{"compound": "MgMn2Si4O12", "space_group": "C2", "method": "r2SCAN+U shifted to the HSE06 gap", "refractive index at 589 nm (nearly perpendicular to the ab plane)": 1.68, "refractive index at 589 nm (along b)": 1.84, "refractive index at 589 nm (at 9° from a)": 1.84}
{"compound": "Ca3MnBr2Cl6", "space_group": "C2/m", "method": "HSE", "sizes of the largest moments within atomic spheres (Mn) [μB]": 4.51}
{"compound": "LaSc4Al5", "space_group": "P4/mmm", "method": "r²SCAN", "shear modulus [GPa]": 40.2, "Young's modulus [GPa]": 102, "Poisson ratio": 0.27, "density [g/cm³]": 3.63, "hydrostatic bulk modulus [GPa]": 72.8, "universal anisotropy index": 5.8}
{"compound": "Sc6MnZn5", "space_group": "Immm", "method": "r²SCAN", "mean Bader charge (Sc) [e]": 1.42, "mean Bader charge (Mn) [e]": -1.19, "mean Bader charge (Zn) [e]": -1.46}
{"compound": "Zn2Mn(AsO4)2", "space_group": "P-1", "method": "r2SCAN+U", "largest spin moment within a sphere [μB]": 4.14}
{"compound": "Hf3Ta2Ge3", "space_group": "P6_3/mcm", "method": "r²SCAN", "electrons per atom (filled shells, Hf 5d)": 3.1, "band centre from the Fermi level (filled shells, Hf 5d) [eV]": -2.56, "electrons per atom (filled shells, Ta 5d)": 4.1, "band centre from the Fermi level (filled shells, Ta 5d) [eV]": -2.67, "electrons per atom (filled shells, Ge 4s)": 1.2, "band centre from the Fermi level (filled shells, Ge 4s) [eV]": -9.84}
{"compound": "Zn2Ga2Al3", "space_group": "P-1", "method": "r²SCAN", "volume [Å³ per atom]": 17.0}
{"compound": "Ca4LaAg5", "space_group": "P4/mmm", "method": "r²SCAN", "electrons per atom (filled shells, La 5d)": 2.5, "band centre from the Fermi level (filled shells, La 5d) [eV]": -1.70, "electrons per atom (filled shells, La 4f)": 0.1, "band centre from the Fermi level (filled shells, La 4f) [eV]": -1.58, "electrons per atom (filled shells, Ag 4d)": 9.9, "band centre from the Fermi level (filled shells, Ag 4d) [eV]": -5.05}